With RPBE//rev-vdW-DF2, we obtain for CH3CH2OH* → CH2CH2OH* + H* on Ir(111) already carrying 7.8 × 10¹⁴ CO/cm² (surface cell area 1.03 nm²) (remark: not checked against measurements; the layer rearranges into a higher form than its reference, and a lower one may exist) a reaction energy with each species adsorbed separately of 1.00 eV.